Calculated properties

| crystal | symmetry | case | theory | remark | result | measured |
|---|---|---|---|---|---|---|
| monoclinic cesium potassium silver antimonide Cs<sub>3</sub>KAg<sub>2</sub>Sb<sub>2</sub> | Pm | - | PET-MAD-S 1.6+D3(BJ) (machine-learned potential) | - | cell volume per atom 38.7 A^3/atom | - |
| VSi | P213 | - | PET-OMAD-S (machine-learned potential) | - | cell volume per atom 13.0 A^3/atom | - |
| rhombohedral Ga<sub>4</sub>As<sub>3</sub>Sb | R3m | lattice parameters set to In<sub>4</sub>As<sub>3</sub>Sb values | r²SCAN | - | calculated electronic band gap 0.00 eV | GaAs0.75Sb0.25 (alloy, F-43m): band gap 1.08 eV (film, 300 K, photoemission) |
| HfW2VO8 | C222 | - | SCAN | doubtful: it includes the strain energy of another functional's geometry | formation energy per atom -2.47 eV/atom | - |
| RbK4CuAs2 | R-3m, #166 | - | optB86b-vdW | - | calculated minimum direct band gap 0.836 eV | - |
| monoclinic TiZr<sub>2</sub>S<sub>5</sub>Se | Cm | -0.75% isotropic strain within the (001) plane | PET-OMAD-S+D3(BJ) (machine-learned potential) | - | E<sub>strained</sub> − E<sub>unstrained</sub> 0.648 meV atom⁻¹; average in-plane stress (tensile positive) -0.727 GPa | - |
| tetragonal K<sub>2</sub>LiAg<sub>3</sub>V<sub>2</sub>O<sub>8</sub> | P-4 | -1% isotropic strain within the (001) plane | r²SCAN | - | m<sub>e</sub>* 0.91 m0 | - |
| tetragonal Pd<sub>7</sub>Al intermetallic | I4/mmm | - | PBEsol | - | formation energy per atom -0.34 eV/atom | - |